Computed values

CsCl-type RhMg by PBEsol → electron-phonon coupling strength λ 0.184, average distance an electron travels between collisions at 300 K 16.11 nm
AlCoRhHf (P4mm), on the lattice of TiRhCoAl by PBEsol (remark: doubtful) → electron-phonon coupling strength λ 0.378